Calculations on pure-silica chabazite (silicon(IV) oxide) with r2SCAN yield a heat of formation of -3.0 eV per atom. In experiments on SiO2 (cristobalite), the formation enthalpy is -909.5 kJ/mol (298 K). With HSE06, we obtain for Ra2BaCl6 in P-3m1 a calculated lowest direct bandgap of 6.70 eV. Calculations on AsBrIr in #164 with r2SCAN+D4 yield a heat of formation of -0.4 eV per atom. With PBE, we obtain for Mn₅Ni₂O₁₂ in #2 a magnetization M of 0.0 Bohr magnetons per atom. Calculations on AsSeU in #129 with r2SCAN yield a shear modulus μ of 51 GPa and an elastic modulus of 128 GPa. Calculations on CuO₄Pt₂ in #131 with r2SCAN yield a bulk modulus B of 218 GPa. Calculations on BiBr₆Cs₂ in #225 with r2SCAN+rVV10 yield a magnetization M of 0.0 Bohr magnetons per atom. With r2SCAN+U, we obtain for FeO₅SiTi in #9 a mass density of 3.84 g/cm3 and a decomposition energy ΔEd (compound minus competing phases) of 15 meV atom⁻¹. Calculations on FeF4 in P21/c with r2SCAN yield a mass density of 3.51 g/cm3, a decomposition energy ΔEd (compound minus competing phases) of -60 meV atom⁻¹ and an E_coh per atom of 3.83 eV per atom. Calculations on NiGa2S4 in P-3m1 with PBE yield a heat of formation of -0.6 eV per atom. With PBE, we obtain for VSi in I41/amd a mass density of 4.92 g/cm3, an E_coh per atom of 5.36 eV per atom and a density of states at the Fermi level of 0.64 per eV per atom. With DD-r2SCANH with spin-orbit coupling, we obtain for B₂MgO₆Sn in #148 a smallest vertical gap relative to the band gap Eg, both from DD-r2SCANH of 0.09 eV. With r2SCAN+rVV10, we obtain for IMnPd in #160 a volume of 22 A^3/atom. With r2SCAN+rVV10, we obtain for CsMn₂NS in #107 a maximum magnetic moment on an individual atom of 3.50 Bohr magnetons, a magnetisation μ0M of 0.00 T and an energy of the lowest non-ferromagnetic order relative to the ferromagnetic state of -552 meV per magnetic atom. With r2SCAN, we obtain for AgCa₂F₇ in #2 a specific capacity for lithium down to 1.5 V of 250 mAh/g and a relative volume change upon reaction with lithium down to 1.5 V of 4 %. Calculations on Cs₂F₆RbY in #2 with r2SCAN yield a heat of formation of -3.5 eV per atom. Calculations on Na₅Sb₄Ti₂ in #5 with r2SCAN yield a volume of 29 A^3/atom. Calculations on monopotassium sulfate in #19 with r2SCAN yield a magnetization M of 0.0 Bohr magnetons per atom. Calculations on EuPPd in #194 with r2SCAN yield a maximum magnetic moment on an individual atom of 6.68 Bohr magnetons, a magnetisation μ0M of 1.26 T, an absolute DOS spin polarization at EF of 83 % and an energy of the lowest non-ferromagnetic order relative to the ferromagnetic state of 1 meV per magnetic atom. With HSEsol, we obtain for PtRb₂S₂ in #71 a heat of formation of -1.1 eV per atom. With r2SCAN, we obtain for Ce₂MnN₃ in #71 a mass density of 7.60 g/cm3, a decomposition energy ΔEd (compound minus competing phases) of -109 meV atom⁻¹, an E_coh per atom of 5.74 eV per atom and a density of states at the Fermi level of 0.70 per eV per atom. With PBE, we obtain for Sr2TiH6 in P-3m1 a volume of 12 A^3/atom. Calculations on monoclinic Dy2O3 in C2/m (gap: HSE06, wavelength: 589, thickness: 500) with an independent-particle absorption spectrum (PBE, shifted to HSE06's gap) (remark: 4f levels left out) yield a calculated absorption onset relative to the band gap of 0.24 eV, a polarization-dependent absorption edge shift of 0.26 eV, an absorption coefficient at 589 nm of 0.00 per μm, a theoretical maximum solar cell efficiency for a film 500 nm thick of 0.0 %, a refractive index at 589 nm of 2.04 and a refractive-index anisotropy at 589 nm of 0.042. Experimentally, it has a refractive index of 2.035 (B-type, at 589 nm, only one index listed). Calculations on TeTh₂ in #129 with r2SCAN+rVV10 yield a heat of formation of -0.7 eV per atom. With r2SCAN, we obtain for BeCo₂Ta in #225 a maximum magnetic moment on an individual atom of 1.12 Bohr magnetons, a magnetisation μ0M of 0.00 T, an absolute DOS spin polarization at EF of 0.0 % and an energy of the lowest non-ferromagnetic order relative to the ferromagnetic state of -46 meV per magnetic atom. With r2SCAN, we obtain for BaMo3O3N2 in P-4m2 a magnetization M of 0.0 Bohr magnetons per atom. Calculations on HgPt₃ in #139 with r2SCAN yield a magnetization M of 0.0 Bohr magnetons per atom. With HSE06, we obtain for Se₃TaTl in #186 a mass density of 7.30 g/cm3 and a decomposition energy ΔEd (compound minus competing phases) of 52 meV atom⁻¹. Calculations on I₄In₂Zn in #4 with r2SCAN+rVV10 yield a mass density of 4.99 g/cm3, a decomposition energy ΔEd (compound minus competing phases) of 18 meV atom⁻¹ and an E_coh per atom of 2.40 eV per atom. Calculations on Cs5Co2O7 in Fmm2 with r2SCAN+U yield a heat of formation of -1.3 eV per atom. Calculations on S₃SiTl₂ in #2 with PBE yield a mass density of 4.60 g/cm3, a decomposition energy ΔEd (compound minus competing phases) of -24 meV atom⁻¹ and an E_coh per atom of 3.56 eV per atom. As measured, S3SiTl2 (triclinic, P-1) has a density of 5.57 g/cm³ (calculated from lattice parameters, X-ray). With r2SCAN+rVV10, we obtain for Ag₂Ba₂BeS₄ in #70 a heat of formation of -1.3 eV per atom.